Relaxed structures from a DFT study of the reaction Br* + H* → HBr(g) (recombinative desorption) at the two atoms of one dimer (Ge-Br and Sn-H) on otherwise H-covered Ge(001)-2×1

They can include metastable forms and reference structures, such as a clean host or a free molecule. Learned potentials proposed many of the starting structures, and made any amorphous part.

A slab (BrGe111H47Sn), relaxed in r2SCAN+rVV10 with the first 64 atoms held:
160
Lattice="16.001 0 0 0 16.001 0 0 0 27.5" pbc="T T F"
H 2 0.829 6
H 6 0.829 6
H 10.001 0.829 6
H 14.001 0.829 6
H 2 3.171 6
H 6 3.171 6
H 10.001 3.171 6
H 14.001 3.171 6
H 2 4.829 6
H 6 4.829 6
H 10.001 4.829 6
H 14.001 4.829 6
H 2 7.171 6
H 6 7.171 6
H 10.001 7.171 6
H 14.001 7.171 6
H 2 8.83 6
H 6 8.83 6
H 10.001 8.83 6
H 14.001 8.83 6
H 2 11.172 6
H 6 11.172 6
H 10.001 11.172 6
H 14.001 11.172 6
H 2 12.83 6
H 6 12.83 6
H 10.001 12.83 6
H 14.001 12.83 6
H 2 15.172 6
H 6 15.172 6
H 10.001 15.172 6
H 14.001 15.172 6
Ge 2 2 7
Ge 6 2 7
Ge 10.001 2 7
Ge 14.001 2 7
Ge 2 6 7
Ge 6 6 7
Ge 10.001 6 7
Ge 14.001 6 7
Ge 2 10.001 7
Ge 6 10.001 7
Ge 10.001 10.001 7
Ge 14.001 10.001 7
Ge 2 14.001 7
Ge 6 14.001 7
Ge 10.001 14.001 7
Ge 14.001 14.001 7
Ge 0 2 8.414
Ge 4 2 8.414
Ge 8.001 2 8.414
Ge 12.001 2 8.414
Ge 0 6 8.414
Ge 4 6 8.414
Ge 8.001 6 8.414
Ge 12.001 6 8.414
Ge 0 10.001 8.414
Ge 4 10.001 8.414
Ge 8.001 10.001 8.414
Ge 12.001 10.001 8.414
Ge 0 14.001 8.414
Ge 4 14.001 8.414
Ge 8.001 14.001 8.414
Ge 12.001 14.001 8.414
Ge 4.03 0 9.822
Ge 7.965 0 9.819
Ge 12.032 0 9.822
Ge 15.97 0 9.821
Ge 4.028 3.998 9.818
Ge 7.97 4.002 9.824
Ge 12.029 4.001 9.824
Ge 15.973 3.998 9.819
Ge 4.032 8 9.822
Ge 7.974 8.001 9.828
Ge 12.035 8 9.825
Ge 15.969 8.001 9.826
Ge 4.028 12.003 9.818
Ge 7.97 12 9.824
Ge 12.029 12 9.825
Ge 15.973 12.003 9.819
Ge 1.999 0 11.149
Ge 9.996 0 11.141
Ge 2 4 11.149
Ge 2 12.001 11.149
Ge 9.999 4.008 11.159
Ge 2.001 8 11.15
Ge 10.009 8.001 11.161
Ge 9.999 11.993 11.159
Ge 5.998 0 11.319
Ge 14.002 0 11.318
Ge 5.994 3.994 11.311
Ge 14.005 3.993 11.312
Ge 6.001 8 11.321
Ge 13.999 8 11.329
Ge 5.994 12.007 11.311
Ge 14.006 12.008 11.312
Ge 1.999 2 12.512
Ge 9.996 1.997 12.508
Ge 2.004 6 12.513
Ge 10.012 6.009 12.538
Ge 2.004 10.001 12.513
Ge 10.012 9.992 12.539
Ge 1.999 14.001 12.512
Ge 9.996 14.004 12.508
Ge 5.996 1.999 12.78
Ge 14.002 1.997 12.781
Ge 5.986 5.99 12.77
Ge 14.015 5.985 12.777
Ge 5.986 10.011 12.77
Ge 14.016 10.017 12.777
Ge 5.996 14.002 12.78
Ge 14.002 14.003 12.781
Ge 0.118 2 14.073
Ge 3.88 2 14.072
Ge 8.114 1.998 14.068
Ge 11.879 1.978 14.063
Ge 11.916 5.929 14.082
Ge 0.124 5.998 14.072
Ge 3.881 6 14.077
Ge 8.093 5.972 14.063
Ge 0.125 10.003 14.072
Ge 3.882 10.001 14.077
Ge 8.093 10.029 14.063
Ge 11.917 10.072 14.083
Ge 0.118 14.001 14.073
Ge 3.88 14 14.072
Ge 8.114 14.004 14.068
Ge 11.879 14.023 14.062
Ge 0.752 0 15.333
Ge 3.248 0 15.333
Ge 8.747 0 15.332
Ge 11.241 0 15.333
Ge 0.755 3.999 15.335
Ge 3.25 3.999 15.336
Ge 8.749 3.989 15.34
Ge 11.245 3.952 15.334
Ge 0.757 8 15.33
Ge 3.254 8 15.34
Ge 8.626 8.001 15.325
Ge 0.756 12.002 15.335
Ge 3.251 12.002 15.336
Ge 8.749 12.013 15.34
Ge 11.244 12.049 15.335
Sn 11.3 8.001 15.55
H 0.216 -0.001 16.775
H 3.784 0.001 16.774
H 8.209 0 16.773
H 11.784 0 16.771
H 0.217 4 16.776
H 3.788 3.998 16.777
H 8.21 3.991 16.779
H 11.783 3.961 16.775
H 0.215 8 16.77
H 3.785 8.001 16.781
H 0.217 12 16.775
H 3.788 12.004 16.777
H 8.209 12.01 16.779
H 11.783 12.042 16.775
H 11.854 8.001 17.176
Br 7.503 8 17.391

A slab (Ge111H46Sn), relaxed in r2SCAN+rVV10 with the first 64 atoms held:
158
Lattice="16.001 0 0 0 16.001 0 0 0 27.5" pbc="T T F"
H 2 0.829 6
H 6 0.829 6
H 10.001 0.829 6
H 14.001 0.829 6
H 2 3.171 6
H 6 3.171 6
H 10.001 3.171 6
H 14.001 3.171 6
H 2 4.829 6
H 6 4.829 6
H 10.001 4.829 6
H 14.001 4.829 6
H 2 7.171 6
H 6 7.171 6
H 10.001 7.171 6
H 14.001 7.171 6
H 2 8.83 6
H 6 8.83 6
H 10.001 8.83 6
H 14.001 8.83 6
H 2 11.172 6
H 6 11.172 6
H 10.001 11.172 6
H 14.001 11.172 6
H 2 12.83 6
H 6 12.83 6
H 10.001 12.83 6
H 14.001 12.83 6
H 2 15.172 6
H 6 15.172 6
H 10.001 15.172 6
H 14.001 15.172 6
Ge 2 2 7
Ge 6 2 7
Ge 10.001 2 7
Ge 14.001 2 7
Ge 2 6 7
Ge 6 6 7
Ge 10.001 6 7
Ge 14.001 6 7
Ge 2 10.001 7
Ge 6 10.001 7
Ge 10.001 10.001 7
Ge 14.001 10.001 7
Ge 2 14.001 7
Ge 6 14.001 7
Ge 10.001 14.001 7
Ge 14.001 14.001 7
Ge 0 2 8.414
Ge 4 2 8.414
Ge 8.001 2 8.414
Ge 12.001 2 8.414
Ge 0 6 8.414
Ge 4 6 8.414
Ge 8.001 6 8.414
Ge 12.001 6 8.414
Ge 0 10.001 8.414
Ge 4 10.001 8.414
Ge 8.001 10.001 8.414
Ge 12.001 10.001 8.414
Ge 0 14.001 8.414
Ge 4 14.001 8.414
Ge 8.001 14.001 8.414
Ge 12.001 14.001 8.414
Ge 4.029 0 9.82
Ge 7.962 0 9.818
Ge 12.03 0 9.822
Ge 15.969 0 9.822
Ge 4.035 4 9.822
Ge 7.97 4.003 9.825
Ge 12.029 4.002 9.826
Ge 15.975 3.998 9.819
Ge 4.037 8 9.822
Ge 7.967 8.001 9.83
Ge 12.029 8 9.822
Ge 15.972 8.001 9.824
Ge 4.035 12.001 9.822
Ge 7.969 11.999 9.825
Ge 12.029 11.999 9.826
Ge 15.975 12.003 9.819
Ge 1.999 0 11.148
Ge 9.993 0 11.139
Ge 2.003 4 11.147
Ge 2.004 8 11.147
Ge 2.003 12.001 11.147
Ge 10 4.004 11.162
Ge 10.005 8.001 11.159
Ge 10 11.998 11.161
Ge 5.994 0 11.316
Ge 14 0 11.318
Ge 6 4.004 11.323
Ge 14.006 3.99 11.31
Ge 5.997 8.001 11.331
Ge 13.996 8.001 11.317
Ge 6 11.996 11.323
Ge 14.006 12.011 11.31
Ge 1.999 2 12.511
Ge 9.99 1.994 12.508
Ge 2.007 6 12.509
Ge 9.97 6.013 12.545
Ge 2.007 10.001 12.509
Ge 9.971 9.99 12.544
Ge 1.999 14.001 12.511
Ge 9.99 14.008 12.508
Ge 5.997 1.999 12.776
Ge 14 1.997 12.783
Ge 6.018 5.998 12.792
Ge 14.024 5.991 12.765
Ge 6.018 10.003 12.793
Ge 14.024 10.01 12.765
Ge 5.997 14.002 12.776
Ge 14 14.004 12.783
Ge 0.118 2 14.071
Ge 3.882 2 14.069
Ge 8.108 2.005 14.068
Ge 11.874 1.976 14.061
Ge 11.928 5.899 14.075
Ge 0.127 5.998 14.07
Ge 3.89 6 14.065
Ge 8.101 6.102 14.145
Ge 8.103 9.898 14.144
Ge 0.127 10.003 14.07
Ge 3.89 10 14.065
Ge 11.927 10.101 14.074
Ge 0.118 14.001 14.071
Ge 3.882 14 14.069
Ge 8.108 13.996 14.068
Ge 11.874 14.024 14.061
Sn 10.856 8 15.195
Ge 0.753 0 15.332
Ge 3.248 0 15.33
Ge 8.738 0 15.329
Ge 11.233 0 15.332
Ge 11.209 3.942 15.33
Ge 0.757 3.998 15.332
Ge 3.252 4.003 15.329
Ge 8.713 4.025 15.316
Ge 0.756 8 15.328
Ge 3.253 8 15.327
Ge 0.757 12.003 15.332
Ge 3.252 11.998 15.329
Ge 8.714 11.976 15.316
Ge 11.209 12.058 15.329
Ge 8.229 8 15.818
H 0.217 -0.001 16.774
H 3.783 0.001 16.772
H 8.207 -0.001 16.773
H 11.777 0 16.771
H 0.218 4.002 16.773
H 3.785 4 16.771
H 8.22 3.973 16.774
H 11.77 3.965 16.762
H 0.216 8 16.769
H 3.783 8.001 16.771
H 0.218 11.998 16.773
H 3.785 12.002 16.772
H 8.22 12.026 16.774
H 11.77 12.037 16.762
